{"formula": "half-Heusler NiSnTi", "case": "(110) face, 6.2 Å film", "xc": "PBEsol", "surface energy γ [J/m^2]": 2.09}